Computed values

According to LAK on r²SCAN geometries, an O atom (bonded to 2 Ga and 1 Zn; 3.90 Å from the defect) at interstitial H (charge -1; as a hydroxyl; nearest metals Ga at 2.4 Å, Ga at 2.6 Å, Ga at 2.9 Å, Zn at 3.0 Å and Ga at 3.1 Å) in amorphous Ga-Zn oxide (Ga:Zn = 2:1) (remark: such values missed their lab check; a learned potential made the glass; metals trap two of the electrons; the sign means little, as η is near 1) has a NQCC C_Q for ¹⁷O of 5.05 MHz.